DFT results

Zr2Sn3Se10 (C2/m, #12), freestanding sheet, 2 layers by rVV10 -> theoretical band gap 0.52 eV